Relaxed structures from a DFT study of OH adsorbed on Rh(111) precovered with 1.9 (Cp) per nm²

They can include metastable forms and reference structures, such as a clean host or a free molecule. Learned potentials proposed many of the starting structures, and made any amorphous part.

A slab (C15H16ORh100), relaxed in rev-vdW-DF2 with the first 50 atoms held:
132
Lattice="13.4753 0 0 -6.7377 11.67 0 0 0 22.5" pbc="T T F"
Rh 0 1.556 6
Rh 2.695 1.556 6
Rh 5.39 1.556 6
Rh 8.085 1.556 6
Rh 10.78 1.556 6
Rh -1.347 3.89 6
Rh 1.348 3.89 6
Rh 4.043 3.89 6
Rh 6.738 3.89 6
Rh 9.433 3.89 6
Rh -2.695 6.224 6
Rh 0 6.224 6
Rh 2.695 6.224 6
Rh 5.39 6.224 6
Rh 8.085 6.224 6
Rh -4.043 8.558 6
Rh -1.347 8.558 6
Rh 1.348 8.558 6
Rh 4.043 8.558 6
Rh 6.738 8.558 6
Rh -5.39 10.892 6
Rh -2.695 10.892 6
Rh 0 10.892 6
Rh 2.695 10.892 6
Rh 5.39 10.892 6
Rh 1.348 0.778 8.2
Rh 4.043 0.778 8.2
Rh 6.738 0.778 8.2
Rh 9.433 0.778 8.2
Rh 12.128 0.778 8.2
Rh 0 3.112 8.2
Rh 2.695 3.112 8.2
Rh 5.39 3.112 8.2
Rh 8.085 3.112 8.2
Rh 10.78 3.112 8.2
Rh -1.347 5.446 8.2
Rh 1.348 5.446 8.2
Rh 4.043 5.446 8.2
Rh 6.738 5.446 8.2
Rh 9.433 5.446 8.2
Rh -2.695 7.78 8.2
Rh 0 7.78 8.2
Rh 2.695 7.78 8.2
Rh 5.39 7.78 8.2
Rh 8.085 7.78 8.2
Rh -4.043 10.114 8.2
Rh -1.347 10.114 8.2
Rh 1.348 10.114 8.2
Rh 4.043 10.114 8.2
Rh 6.738 10.114 8.2
Rh 6.737 2.33 10.349
Rh 8.09 4.669 10.35
Rh 2.711 0.002 10.377
Rh 1.346 2.338 10.384
Rh 4.058 2.328 10.398
Rh 9.42 2.31 10.406
Rh 12.12 2.321 10.364
Rh -2.689 4.668 10.353
Rh 0.013 4.654 10.371
Rh 2.694 4.665 10.371
Rh 5.376 4.668 10.357
Rh -4.037 7.013 10.363
Rh -1.337 7.01 10.382
Rh 1.359 6.993 10.368
Rh 4.027 7.006 10.381
Rh 6.732 7.005 10.352
Rh -5.38 9.337 10.36
Rh -2.692 9.334 10.371
Rh -0.01 9.332 10.367
Rh 2.693 9.343 10.368
Rh 5.391 9.35 10.377
Rh -1.357 11.667 10.382
Rh 1.353 11.655 10.386
Rh 4.042 11.667 10.373
Rh 6.736 11.66 10.38
Rh 2.7 1.539 12.512
Rh 0.008 1.566 12.514
Rh -1.363 3.88 12.519
Rh 9.435 3.911 12.525
Rh 6.747 3.953 12.493
Rh -2.701 6.186 12.51
Rh -0.015 6.22 12.504
Rh 8.083 6.228 12.524
Rh 5.416 6.252 12.509
Rh 4.042 8.548 12.507
Rh 1.347 8.551 12.505
Rh 6.753 8.551 12.513
Rh -5.403 10.895 12.508
Rh 0.011 10.854 12.485
Rh 5.402 1.591 12.577
Rh 8.041 1.599 12.563
Rh 10.764 1.57 12.606
Rh 4.053 3.9 12.592
Rh -4.056 8.544 12.604
Rh 1.334 3.877 12.704
Rh 2.704 6.239 12.703
Rh -1.344 8.53 12.694
Rh -2.703 10.897 12.699
Rh 2.685 10.882 12.7
Rh 5.408 10.893 12.692
O 6.706 1.503 14.271
C 10.74 0.975 14.646
H 6.734 2.407 14.649
C 3.566 4.161 14.637
C -3.561 8.821 14.643
C 9.597 0.037 14.712
C 11.956 0.138 14.697
C 2.205 3.586 14.698
C 1.243 4.653 14.736
C 3.389 5.628 14.7
C 1.985 5.931 14.735
C -2.203 8.239 14.698
C -1.238 9.304 14.726
C -3.376 10.286 14.705
C 3.362 10.362 14.731
C 4.838 10.421 14.727
C -1.971 10.586 14.727
H 8.614 0.337 15.076
H 12.913 0.518 15.057
H 2.016 2.578 15.072
H 0.233 4.564 15.14
H 4.173 6.292 15.069
H 1.558 6.849 15.144
H -2.018 7.229 15.068
H -0.227 9.215 15.129
H 2.815 9.504 15.124
H 5.457 9.617 15.127
H -4.153 10.957 15.076
H -1.527 11.512 15.097
H 10.703 1.925 15.19
H 4.381 3.685 15.194
H -4.384 8.345 15.188

A slab (C15H16ORh100), relaxed in rev-vdW-DF2 with the first 50 atoms held:
132
Lattice="13.4753 0 0 -6.7377 11.67 0 0 0 22.5" pbc="T T F"
Rh 0 1.556 6
Rh 2.695 1.556 6
Rh 5.39 1.556 6
Rh 8.085 1.556 6
Rh 10.78 1.556 6
Rh -1.347 3.89 6
Rh 1.348 3.89 6
Rh 4.043 3.89 6
Rh 6.738 3.89 6
Rh 9.433 3.89 6
Rh -2.695 6.224 6
Rh 0 6.224 6
Rh 2.695 6.224 6
Rh 5.39 6.224 6
Rh 8.085 6.224 6
Rh -4.043 8.558 6
Rh -1.347 8.558 6
Rh 1.348 8.558 6
Rh 4.043 8.558 6
Rh 6.738 8.558 6
Rh -5.39 10.892 6
Rh -2.695 10.892 6
Rh 0 10.892 6
Rh 2.695 10.892 6
Rh 5.39 10.892 6
Rh 1.348 0.778 8.2
Rh 4.043 0.778 8.2
Rh 6.738 0.778 8.2
Rh 9.433 0.778 8.2
Rh 12.128 0.778 8.2
Rh 0 3.112 8.2
Rh 2.695 3.112 8.2
Rh 5.39 3.112 8.2
Rh 8.085 3.112 8.2
Rh 10.78 3.112 8.2
Rh -1.347 5.446 8.2
Rh 1.348 5.446 8.2
Rh 4.043 5.446 8.2
Rh 6.738 5.446 8.2
Rh 9.433 5.446 8.2
Rh -2.695 7.78 8.2
Rh 0 7.78 8.2
Rh 2.695 7.78 8.2
Rh 5.39 7.78 8.2
Rh 8.085 7.78 8.2
Rh -4.043 10.114 8.2
Rh -1.347 10.114 8.2
Rh 1.348 10.114 8.2
Rh 4.043 10.114 8.2
Rh 6.738 10.114 8.2
Rh 6.739 2.345 10.347
Rh 0 4.668 10.338
Rh -1.357 11.664 10.347
Rh 1.356 11.665 10.348
Rh -1.337 2.327 10.368
Rh 1.341 2.326 10.37
Rh 4.056 2.323 10.398
Rh 9.416 2.329 10.401
Rh -2.701 4.677 10.371
Rh 2.695 4.677 10.371
Rh 5.391 4.685 10.362
Rh 8.082 4.694 10.374
Rh -4.043 7.003 10.375
Rh -1.357 6.999 10.373
Rh 1.36 6.999 10.367
Rh 4.046 7.004 10.377
Rh 6.741 7.006 10.394
Rh -2.711 9.328 10.363
Rh 2.719 9.325 10.372
Rh 5.391 9.332 10.398
Rh 8.081 9.335 10.393
Rh 0.002 9.353 10.401
Rh -4.064 11.656 10.373
Rh 4.058 11.66 10.36
Rh 6.738 11.665 10.377
Rh 2.713 1.569 12.508
Rh 10.759 1.574 12.509
Rh -1.33 3.901 12.506
Rh 1.328 3.902 12.511
Rh 4.035 3.863 12.512
Rh 6.725 3.908 12.514
Rh 9.43 3.868 12.509
Rh -0.002 6.203 12.507
Rh -1.323 8.569 12.512
Rh 1.328 8.568 12.506
Rh 6.737 8.56 12.497
Rh -2.707 10.878 12.512
Rh 2.712 10.894 12.509
Rh 5.358 1.575 12.561
Rh 8.114 1.573 12.557
Rh 5.379 6.203 12.603
Rh -4.021 8.563 12.606
Rh -0.001 10.858 12.557
Rh 5.373 10.911 12.608
Rh -0.008 1.592 12.691
Rh -2.666 6.214 12.691
Rh 2.669 6.2 12.691
Rh 8.085 6.216 12.708
Rh 4.031 8.562 12.712
Rh -5.384 10.901 12.708
O 6.733 0.781 14.012
C 4.85 6.461 14.642
C -3.965 7.973 14.643
C 5.861 11.246 14.644
C 1.451 0.061 14.73
C 12.783 1.041 14.695
C 0.713 1.341 14.724
C -3.257 5.704 14.723
C 8.741 5.722 14.729
C 3.491 5.881 14.693
C 2.524 6.943 14.725
C -2.797 7.066 14.696
C 8.32 7.097 14.702
C 4.662 7.929 14.707
C 3.255 8.226 14.732
C 7.222 10.667 14.705
H 6.73 0.787 14.985
H 12.004 1.714 15.058
H 1.144 2.265 15.112
H -2.681 4.862 15.109
H 3.304 4.867 15.053
H 8.151 4.899 15.136
H 1.508 6.848 15.112
H -1.823 7.393 15.064
H 7.364 7.439 15.098
H 5.422 8.595 15.113
H 2.82 9.142 15.136
H 7.415 9.674 15.109
H -4.277 11.644 15.135
H 5.654 5.983 15.214
H -3.936 8.909 15.211
H 5.042 10.793 15.215

A slab (C15H16ORh100), relaxed in rev-vdW-DF2 with the first 50 atoms held:
132
Lattice="13.4753 0 0 -6.7377 11.67 0 0 0 22.5" pbc="T T F"
Rh 0 1.556 6
Rh 2.695 1.556 6
Rh 5.39 1.556 6
Rh 8.085 1.556 6
Rh 10.78 1.556 6
Rh -1.347 3.89 6
Rh 1.348 3.89 6
Rh 4.043 3.89 6
Rh 6.738 3.89 6
Rh 9.433 3.89 6
Rh -2.695 6.224 6
Rh 0 6.224 6
Rh 2.695 6.224 6
Rh 5.39 6.224 6
Rh 8.085 6.224 6
Rh -4.043 8.558 6
Rh -1.347 8.558 6
Rh 1.348 8.558 6
Rh 4.043 8.558 6
Rh 6.738 8.558 6
Rh -5.39 10.892 6
Rh -2.695 10.892 6
Rh 0 10.892 6
Rh 2.695 10.892 6
Rh 5.39 10.892 6
Rh 1.348 0.778 8.2
Rh 4.043 0.778 8.2
Rh 6.738 0.778 8.2
Rh 9.433 0.778 8.2
Rh 12.128 0.778 8.2
Rh 0 3.112 8.2
Rh 2.695 3.112 8.2
Rh 5.39 3.112 8.2
Rh 8.085 3.112 8.2
Rh 10.78 3.112 8.2
Rh -1.347 5.446 8.2
Rh 1.348 5.446 8.2
Rh 4.043 5.446 8.2
Rh 6.738 5.446 8.2
Rh 9.433 5.446 8.2
Rh -2.695 7.78 8.2
Rh 0 7.78 8.2
Rh 2.695 7.78 8.2
Rh 5.39 7.78 8.2
Rh 8.085 7.78 8.2
Rh -4.043 10.114 8.2
Rh -1.347 10.114 8.2
Rh 1.348 10.114 8.2
Rh 4.043 10.114 8.2
Rh 6.738 10.114 8.2
Rh -2.695 4.67 10.347
Rh 0.005 4.67 10.348
Rh 5.381 0.002 10.379
Rh 10.776 0.003 10.37
Rh 1.345 2.326 10.354
Rh 4.045 2.348 10.369
Rh 6.742 2.342 10.379
Rh 9.442 2.347 10.404
Rh 12.114 2.321 10.368
Rh 2.712 4.661 10.37
Rh 5.392 4.668 10.371
Rh 8.081 4.657 10.38
Rh -4.046 7.008 10.371
Rh -1.371 7.008 10.419
Rh 1.35 7.005 10.352
Rh 4.049 7.007 10.364
Rh 6.735 6.996 10.36
Rh -5.385 9.333 10.362
Rh -2.695 9.336 10.374
Rh -0.017 9.33 10.368
Rh 5.387 9.345 10.364
Rh 2.689 9.352 10.378
Rh -4.028 11.666 10.374
Rh 1.353 11.667 10.379
Rh 6.736 11.661 10.368
Rh 5.385 1.545 12.504
Rh 0.028 1.57 12.51
Rh 2.682 1.565 12.517
Rh 8.073 1.565 12.505
Rh -1.293 3.878 12.499
Rh 1.345 3.885 12.52
Rh 0.021 6.215 12.525
Rh 2.665 6.232 12.508
Rh 8.061 6.261 12.489
Rh 1.343 8.539 12.515
Rh 4.034 8.535 12.509
Rh 6.733 8.563 12.515
Rh -5.407 10.901 12.509
Rh 0.01 10.894 12.504
Rh 9.466 3.902 12.563
Rh -2.687 6.169 12.562
Rh 5.382 6.249 12.602
Rh -4.059 8.556 12.602
Rh 5.404 10.882 12.596
Rh 10.794 1.564 12.702
Rh 4.025 3.892 12.706
Rh 6.739 3.888 12.68
Rh -1.346 8.535 12.706
Rh -2.706 10.911 12.697
Rh 2.685 10.874 12.702
O 9.984 5.088 14.271
C 5.41 5.672 14.637
C -3.546 8.834 14.64
C 4.913 11.145 14.636
C 11.484 0.942 14.7
C 10.081 1.256 14.736
C 4.664 3.42 14.736
C 6.142 3.417 14.722
H 10.767 4.655 14.672
C 4.227 4.789 14.707
C 6.59 4.782 14.682
C -2.172 8.289 14.711
C -1.235 9.376 14.736
C -3.4 10.304 14.695
C -2.001 10.638 14.729
C 3.549 10.577 14.696
C 2.594 11.653 14.734
H 7.574 5.112 15.025
H 12.272 1.602 15.067
H 9.662 2.18 15.139
H 4.077 2.595 15.143
H 6.727 2.586 15.12
H 3.261 5.132 15.08
H -1.964 7.29 15.093
H -0.221 9.305 15.133
H 3.352 9.57 15.068
H -4.196 10.957 15.058
H -1.597 11.568 15.135
H 1.585 11.571 15.142
H 5.418 6.622 15.183
H -4.359 8.339 15.183
H 5.732 10.662 15.181

A slab (C15H16ORh100), relaxed in rev-vdW-DF2 with the first 50 atoms held:
132
Lattice="13.4753 0 0 -6.7377 11.67 0 0 0 22.5" pbc="T T F"
Rh 0 1.556 6
Rh 2.695 1.556 6
Rh 5.39 1.556 6
Rh 8.085 1.556 6
Rh 10.78 1.556 6
Rh -1.347 3.89 6
Rh 1.348 3.89 6
Rh 4.043 3.89 6
Rh 6.738 3.89 6
Rh 9.433 3.89 6
Rh -2.695 6.224 6
Rh 0 6.224 6
Rh 2.695 6.224 6
Rh 5.39 6.224 6
Rh 8.085 6.224 6
Rh -4.043 8.558 6
Rh -1.347 8.558 6
Rh 1.348 8.558 6
Rh 4.043 8.558 6
Rh 6.738 8.558 6
Rh -5.39 10.892 6
Rh -2.695 10.892 6
Rh 0 10.892 6
Rh 2.695 10.892 6
Rh 5.39 10.892 6
Rh 1.348 0.778 8.2
Rh 4.043 0.778 8.2
Rh 6.738 0.778 8.2
Rh 9.433 0.778 8.2
Rh 12.128 0.778 8.2
Rh 0 3.112 8.2
Rh 2.695 3.112 8.2
Rh 5.39 3.112 8.2
Rh 8.085 3.112 8.2
Rh 10.78 3.112 8.2
Rh -1.347 5.446 8.2
Rh 1.348 5.446 8.2
Rh 4.043 5.446 8.2
Rh 6.738 5.446 8.2
Rh 9.433 5.446 8.2
Rh -2.695 7.78 8.2
Rh 0 7.78 8.2
Rh 2.695 7.78 8.2
Rh 5.39 7.78 8.2
Rh 8.085 7.78 8.2
Rh -4.043 10.114 8.2
Rh -1.347 10.114 8.2
Rh 1.348 10.114 8.2
Rh 4.043 10.114 8.2
Rh 6.738 10.114 8.2
Rh 2.701 0.004 10.382
Rh 5.387 0.004 10.368
Rh 1.349 2.323 10.367
Rh 4.025 2.335 10.405
Rh 6.735 2.341 10.379
Rh 9.441 2.324 10.368
Rh 12.115 2.324 10.372
Rh 0 4.666 10.354
Rh 2.71 4.657 10.373
Rh 5.389 4.661 10.372
Rh 8.073 4.659 10.376
Rh 10.774 4.675 10.353
Rh -1.351 7.018 10.371
Rh 1.355 7.002 10.357
Rh 4.051 7.002 10.364
Rh 6.731 6.997 10.364
Rh 9.423 7.015 10.377
Rh -5.381 9.334 10.377
Rh -2.696 9.334 10.368
Rh -0.012 9.33 10.369
Rh 2.692 9.348 10.38
Rh 5.39 9.341 10.365
Rh 1.353 11.661 10.374
Rh 4.04 11.668 10.371
Rh 6.735 11.661 10.367
Rh 5.398 1.532 12.507
Rh -0.004 1.584 12.498
Rh 8.072 1.562 12.502
Rh -1.352 3.91 12.523
Rh 1.325 3.907 12.516
Rh 9.448 3.898 12.513
Rh -2.693 6.193 12.508
Rh 0.007 6.213 12.519
Rh 2.666 6.231 12.511
Rh 8.096 6.228 12.51
Rh 1.341 8.538 12.519
Rh 4.037 8.531 12.511
Rh 6.726 8.55 12.518
Rh -5.413 10.888 12.512
Rh 0.018 10.889 12.505
Rh 2.677 1.549 12.598
Rh 5.385 6.24 12.606
Rh -2.679 10.887 12.575
Rh 5.397 10.883 12.592
Rh 10.784 1.574 12.698
Rh 4.026 3.89 12.694
Rh 6.758 3.891 12.691
Rh -4.06 8.546 12.695
Rh -1.335 8.545 12.697
Rh 2.688 10.873 12.704
O 2.269 1.237 14.548
C 5.403 5.676 14.642
C -2.677 10.362 14.625
C 4.925 11.178 14.634
C 11.471 0.973 14.695
C 10.063 1.263 14.732
C 4.681 3.415 14.733
C 6.157 3.427 14.729
C 4.231 4.779 14.705
C 6.59 4.797 14.695
C -3.452 8.12 14.732
C -1.974 8.097 14.736
C -3.87 9.496 14.685
C -1.513 9.457 14.701
C 3.57 10.589 14.698
C 2.598 11.648 14.735
H 1.633 1.937 14.798
H -4.831 9.865 15.047
H 12.242 1.648 15.07
H 9.634 2.181 15.138
H 4.088 2.573 15.096
H 6.745 2.6 15.132
H 3.26 5.111 15.076
H 7.559 5.142 15.062
H -1.404 7.26 15.141
H 3.389 9.578 15.069
H -0.539 9.78 15.071
H -2.688 11.334 15.129
H 1.592 11.55 15.147
H 5.4 6.626 15.189
H -4.046 7.306 15.15
H 5.751 10.714 15.184

A slab (C15H15Rh100), relaxed in rev-vdW-DF2 with the first 50 atoms held:
130
Lattice="13.4753 0 0 -6.7377 11.67 0 0 0 22.5" pbc="T T F"
Rh 0 1.556 6
Rh 2.695 1.556 6
Rh 5.39 1.556 6
Rh 8.085 1.556 6
Rh 10.78 1.556 6
Rh -1.347 3.89 6
Rh 1.348 3.89 6
Rh 4.043 3.89 6
Rh 6.738 3.89 6
Rh 9.433 3.89 6
Rh -2.695 6.224 6
Rh 0 6.224 6
Rh 2.695 6.224 6
Rh 5.39 6.224 6
Rh 8.085 6.224 6
Rh -4.043 8.558 6
Rh -1.347 8.558 6
Rh 1.348 8.558 6
Rh 4.043 8.558 6
Rh 6.738 8.558 6
Rh -5.39 10.892 6
Rh -2.695 10.892 6
Rh 0 10.892 6
Rh 2.695 10.892 6
Rh 5.39 10.892 6
Rh 1.348 0.778 8.2
Rh 4.043 0.778 8.2
Rh 6.738 0.778 8.2
Rh 9.433 0.778 8.2
Rh 12.128 0.778 8.2
Rh 0 3.112 8.2
Rh 2.695 3.112 8.2
Rh 5.39 3.112 8.2
Rh 8.085 3.112 8.2
Rh 10.78 3.112 8.2
Rh -1.347 5.446 8.2
Rh 1.348 5.446 8.2
Rh 4.043 5.446 8.2
Rh 6.738 5.446 8.2
Rh 9.433 5.446 8.2
Rh -2.695 7.78 8.2
Rh 0 7.78 8.2
Rh 2.695 7.78 8.2
Rh 5.39 7.78 8.2
Rh 8.085 7.78 8.2
Rh -4.043 10.114 8.2
Rh -1.347 10.114 8.2
Rh 1.348 10.114 8.2
Rh 4.043 10.114 8.2
Rh 6.738 10.114 8.2
Rh 2.708 0.002 10.377
Rh 1.339 2.342 10.382
Rh 4.038 2.341 10.362
Rh 6.739 2.326 10.357
Rh 9.441 2.325 10.363
Rh 12.125 2.326 10.362
Rh -2.688 4.673 10.357
Rh 0.014 4.659 10.374
Rh 2.693 4.669 10.372
Rh 5.38 4.665 10.364
Rh 8.086 4.668 10.358
Rh -4.039 7.013 10.365
Rh -1.338 7.012 10.383
Rh 1.36 6.997 10.372
Rh 4.029 7.006 10.382
Rh 6.732 7.003 10.355
Rh -5.381 9.337 10.361
Rh -2.693 9.336 10.373
Rh -0.009 9.329 10.374
Rh 2.693 9.347 10.373
Rh 5.39 9.35 10.377
Rh -1.36 11.664 10.378
Rh 1.352 11.654 10.38
Rh 4.044 11.668 10.372
Rh 6.734 11.661 10.382
Rh 2.699 1.542 12.511
Rh 0.009 1.567 12.513
Rh 5.393 1.576 12.52
Rh 8.058 1.578 12.51
Rh -1.362 3.885 12.52
Rh 6.746 3.889 12.523
Rh 9.429 3.898 12.524
Rh -2.702 6.188 12.512
Rh -0.015 6.227 12.507
Rh 5.421 6.241 12.511
Rh 8.078 6.216 12.526
Rh 4.044 8.546 12.509
Rh 6.75 8.547 12.516
Rh 1.346 8.559 12.51
Rh -5.404 10.895 12.509
Rh 0.01 10.903 12.508
Rh 10.775 1.578 12.601
Rh 4.061 3.886 12.595
Rh -4.059 8.542 12.601
Rh 1.337 3.878 12.705
Rh 2.705 6.239 12.701
Rh -1.343 8.542 12.699
Rh -2.7 10.908 12.705
Rh 2.677 10.894 12.701
Rh 5.404 10.892 12.7
C 10.774 1.012 14.64
C 3.579 4.17 14.637
C -3.566 8.819 14.64
C 9.595 0.122 14.701
C 11.955 0.126 14.701
C 2.22 3.589 14.701
C 1.254 4.652 14.738
C 3.396 5.636 14.698
C 1.99 5.933 14.736
C -2.205 8.247 14.7
C -1.246 9.317 14.733
C -3.393 10.286 14.702
C 3.302 10.425 14.733
C 4.78 10.427 14.734
C -1.99 10.595 14.735
H 8.627 0.464 15.072
H 12.922 0.469 15.072
H 2.035 2.579 15.072
H 0.245 4.559 15.143
H 4.177 6.303 15.068
H 1.561 6.85 15.143
H -2.015 7.238 15.07
H -0.237 9.234 15.14
H 2.723 9.594 15.141
H 5.365 9.599 15.137
H -4.176 10.95 15.073
H -1.567 11.515 15.141
H 10.77 1.963 15.184
H 4.404 3.698 15.182
H -4.387 8.338 15.184
